Q: What does r²SCAN give for KPt5Ge2 (Immm)?
A: The ε_2^inter(3 eV) is 11 and the ε_2^inter(5 eV) is 5.3.

Task: estimate the r²SCAN result for Pa2H5 (Ibam).
Answer: ε_2^inter(3 eV) 7.5 and ε_2^inter(5 eV) 9.1

Task: estimate the r²SCAN result for YCo2GeSi (I4mm).
Answer: ε_2^inter(0.5 eV) 50, ε_2^inter(0.75 eV) 38, ε_2^inter(1 eV) 27, ε_2^inter(1.25 eV) 20, ε_2^inter(1.5 eV) 18 and ε_2^inter(2 eV) 12

Task: estimate the r²SCAN+U result for K2CuCoF6 (P4/mmm).
Answer: ε_2^inter(3 eV) 0.29 and ε_2^inter(5 eV) 0.19

Q: What does r²SCAN give for Sc3IrGa5 (Amm2)?
A: The ε_2^inter(3 eV) is 18 and the ε_2^inter(5 eV) is 10.

Task: estimate the r²SCAN result for BaAg2 (P6/mmm).
Answer: ε_2^inter(0.5 eV) 25, ε_2^inter(0.75 eV) 27, ε_2^inter(1 eV) 16, ε_2^inter(1.25 eV) 17, ε_2^inter(1.5 eV) 23 and ε_2^inter(2 eV) 11

Q: What does r²SCAN give for Ti6Si2P (P-62m)?
A: The ε_2^inter(0.5 eV) is 58, the ε_2^inter(0.75 eV) is 43, the ε_2^inter(1 eV) is 34, the ε_2^inter(1.25 eV) is 46, the ε_2^inter(1.5 eV) is 39 and the ε_2^inter(2 eV) is 17.

Task: estimate the r²SCAN result for Mg4Ni2Sn5 (P2/m).
Answer: ε_2^inter(0.5 eV) 101, ε_2^inter(0.75 eV) 66, ε_2^inter(1 eV) 59, ε_2^inter(1.25 eV) 43, ε_2^inter(1.5 eV) 32 and ε_2^inter(2 eV) 22

Task: estimate the r²SCAN result for Zn3Al2 (Fddd).
Answer: ε_2^inter(3 eV) 11 and ε_2^inter(5 eV) 1.5

Q: What does r²SCAN give for Ta3Fe2Ru (P4/mmm)?
A: The ε_2^inter(3 eV) is 21 and the ε_2^inter(5 eV) is 15.

Task: estimate the r²SCAN+rVV10 result for TiGeTe (P4/nmm).
Answer: ε_2^inter(0.5 eV) 37, ε_2^inter(0.75 eV) 16, ε_2^inter(1 eV) 15, ε_2^inter(1.25 eV) 13, ε_2^inter(1.5 eV) 14 and ε_2^inter(2 eV) 17

Task: estimate the r²SCAN+rVV10 result for CaAg2Bi2 (Cmcm).
Answer: ε_2^inter(3 eV) 14 and ε_2^inter(5 eV) 4.8

Q: What does r²SCAN+rVV10 give for HgIBr3 (C2/m)?
A: The ε_2^inter(3 eV) is 1.8 and the ε_2^inter(5 eV) is 1.9.

Task: estimate the r²SCAN result for YTiAsO (P4/nmm).
Answer: ε_2^inter(0.5 eV) 12, ε_2^inter(0.75 eV) 6.2, ε_2^inter(1 eV) 0.90, ε_2^inter(1.25 eV) 0.39, ε_2^inter(1.5 eV) 2.4 and ε_2^inter(2 eV) 3.7

Q: What does r²SCAN give for Hf2TaAl (P4/mmm)?
A: The ε_2^inter(0.5 eV) is 33, the ε_2^inter(0.75 eV) is 24, the ε_2^inter(1 eV) is 24, the ε_2^inter(1.25 eV) is 20, the ε_2^inter(1.5 eV) is 20 and the ε_2^inter(2 eV) is 17.

Q: What does r²SCAN give for tetragonal Heusler Pt2MnGa?
A: The ε_2^inter(0.5 eV) is 19, the ε_2^inter(0.75 eV) is 18, the ε_2^inter(1 eV) is 19, the ε_2^inter(1.25 eV) is 18, the ε_2^inter(1.5 eV) is 18 and the ε_2^inter(2 eV) is 17.